formula & symmetry & system & theory & remark & result \\
\hline
MgRuCoSi & F-43m & neutral Si-on-Mg antisite, 32-atom cell, from the pure elements & r2SCAN & - & defect formation enthalpy ΔH$_{f}$ -2.0 eV \\
Ti-Mn-Cu compound Ti$_{5}$Mn$_{4}$Cu & P4/mmm, #123 & - & SOGGA & doubtful: the run may have ended in a false, metastable or unconverged electronic or spin state & magnetization M 0.0 μB per atom \\
Ta3W2N5 & P-6m2 & neutral N vacancy (site 3 of 3), 40-atom cell & r2SCAN+SOC & - & density of states within about 0.4 eV of the Fermi energy 0.365 states/eV per atom \\
Ti-Mo-Cu compound Ti$_{5}$MoCu$_{2}$ & I4/mmm, #139 & (100)-oriented surface, slab thickness = 8.9 Å & EAM (force field) & - & E$_{surf}$ 1.6 J m-2 \\
Fe-Co compound Fe$_{11}$Co$_{5}$ & P4/mmm, #123 & neutral Vac$_{\mathrm{Co}}$ (site 2 of 3), supercell of 32 atoms & LDA & - & density of states within about 0.4 eV of the Fermi energy 0.847 states/eV per atom; spin polarization P close to the Fermi level -22.58 %; total spin magnetic moment of the cell 70.8 μB; maximum site-projected spin moment 2.593 μB \\
Hf-Rh-Pt-In compound HfRhPtIn & - & slab model of the (100) surface, ≈8-Å-thick layer & PBEsol & - & unit-cell parameter a 4.199 Å; lattice parameter b 7.594 Å; avg. NN distance r$_{NN}$ 2.736 Å; out-of-plane distance between the outermost atoms 6.964 Å \\
AgCo2NiF8 & Cmmm & (010) surface, 10.2 Å film & r2SCAN & not the ground state & maximum site-projected spin moment 2.935 μB \\
CuAsSe2 & Pna21 & (100) surface, 11.4 Å film & EV93 & doubtful: the cell's symmetry or starting geometry may have kept it from a lower structure & calculated electronic band gap 0.3 eV \\
Al4PAsSb2 & R3m & Ge substituting for Al (next to 1 As and 3 P), 1 in 16 & HSE06 & - & calculated energy of the lowest unoccupied state relative to the highest occupied state 0.000 eV \\
indium aluminum fluoride (In$_{2}$AlF$_{6}$) & C2/m, #12 & - & optPBE-vdW & - & density of states within about 0.4 eV of the Fermi energy 0.059 states/eV per atom \\
Ce3AlC & R-3m & - & r2SCAN & - & density of states within about 0.4 eV of the Fermi energy 1.180 states/eV per atom; spin polarization P close to the Fermi level 42.20 %; maximum site-projected spin moment 0.672 μB \\
Cr-Fe compound Cr$_{5}$Fe$_{3}$ & Cmmm, #65 & (010)-oriented surface, slab thickness = 7.9 Å & SevenNet-l3i5 (machine-learned potential) & - & E$_{surf}$ 3.2 J m-2 \\
Pt-Sn-Bi compound Pt$_{2}$SnBi & Pmmn, #59 & (001)-oriented surface, slab thickness = 14.8 Å & PBEsol & doubtful & density of states within about 0.2 eV of the Fermi energy 0.455 states/eV per atom \\
nickel cadmium fluoride (NiCdF$_{6}$) & R-3, #148 & Ag$_{\mathrm{Cd}}$, on 1 of 4 sublattice sites & PBEsol+SOC & - & total spin magnetic moment of the cell 0.993 μB; maximum site-projected spin moment 0.491 μB; maximum absolute site-resolved orbital moment m$_{orb}$ 0.104 μB \\
barium strontium platinum germanide (BaSrPtGe) & R3m, #160 & Ga$_{\mathrm{Ge}}$, on 1 of 7 sublattice sites & r2SCAN+SOC & - & density of states within about 0.4 eV of the Fermi energy 0.739 states/eV per atom \\
TiHf$_{2}$CN$_{2}$ & P-3m1, #164 & Sn$_{\mathrm{Hf}}$, on 1 of 8 sublattice sites & rSCAN & - & density of states within about 0.4 eV of the Fermi energy 0.329 states/eV per atom \\
Sr-La-Ga compound SrLaGa$_{2}$ & P2$_{1}$/m, #11 & (010)-oriented surface, slab thickness = 10.8 Å & HSE12s & - & calculated electronic band gap 0.0 eV \\
ordered Ge$_{0.5}$Si$_{0.5}$O$_{2}$ & Cmmm, #65 & (010)-oriented surface, slab thickness = 12.3 Å & r2SCAN+D3(BJ)-ATM & - & E$_{surf}$ 1.4 J m-2 \\
In2BiSbTe4 & P2/m & neutral In vacancy (site 2 of 2), 32-atom cell, from the pure elements & PET-OMAD-S (machine-learned potential) & - & defect formation enthalpy ΔH$_{f}$ 0.2 eV \\
Ta-Mo compound Ta$_{3}$Mo & Immm, #71 & neutral Vac$_{\mathrm{Mo}}$, supercell of 36 atoms, under tantalum-rich conditions & r2SCAN & - & defect formation enthalpy ΔH$_{f}$ 3.0 eV \\
CoSc$_{2}$SiGe & C2/m, #12 & - & PBEsol & - & bulk elastic modulus 124 GPa \\
sodium manganese oxide (NaMn$_{3}$O$_{6}$) & C2/m, #12 & - & LDA+U & - & magnetization M 1.0 μB per atom \\
calcium lead bromide (CaPb$_{2}$Br$_{6}$) & - & Te$_{\mathrm{Br}}$ (next to 3 Pb) in a sheet, on 1 of 18 sublattice sites & LDA & - & EA 6.4 eV \\
Ca3Au4Zn7 & P-1 & neutral Zn vacancy (next to 4 Au, 4 Ca and 3 Zn), 28-atom cell, from the pure elements & PBEsol & - & defect formation enthalpy ΔH$_{f}$ 0.8 eV \\
WTaMoRu5 & Cm & - & PBEsol & - & mean separation ⟨d⟩ between molybdenum and its 12 closest neighbors 2.732 Å; mean separation ⟨d⟩ between tantalum and its 12 closest neighbors 2.746 Å \\
Ra-Sn compound Ra$_{2}$Sn & Fm-3m, #225 & (111)-oriented surface, slab thickness = 9.8 Å & SCAN+rVV10 & doubtful: the gap is so narrow that the bands may be crossed or inverted & calculated minimum direct band gap 0.650 eV \\
Mn2AlSi & - & (100) film, about 8 Å thick (on the ordered crystal's own axes), with In for the outermost Al & HSE06 & - & magnetization M 1.6 μB per atom \\
Mg-Sc-Cu compound Mg$_{3}$Sc$_{4}$Cu & P4/mmm, #123 & (110)-oriented surface, slab thickness = 9.2 Å & HSE06 & - & calculated electronic band gap 0.0 eV \\
Ba3AlGaGeSi & Cc & - & PBEsol & - & density of states within about 0.4 eV of the Fermi energy 0.505 states/eV per atom; mixing energy relative to Ba$_{3}$Al$_{2}$GeSi and Ba$_{3}$Ga$_{2}$GeSi in the C2/c structure -1.192 meV per atom \\
Rh8CoNi & P2/m & - & PET-OMat-S (machine-learned potential) & - & bulk elastic modulus 219 GPa \\
V$_{2}$OF$_{4}$ & P-1, #2 & Ti$_{\mathrm{V}}$, on 1 of 8 sublattice sites & HSE06 & - & calculated maximum gap around the Fermi energy 1.843 eV; calculated energy of the lowest unoccupied state relative to the highest occupied state 1.843 eV; total spin magnetic moment of the cell 15 μB; maximum site-projected spin moment 2.304 μB \\
iron silicide (Fe$_{13}$Si$_{2}$) & P-1, #2 & - & r2SCAN & - & density of states within about 0.4 eV of the Fermi energy 0.560 states/eV per atom; spin polarization P close to the Fermi level -31.45 %; maximum site-projected spin moment 2.720 μB \\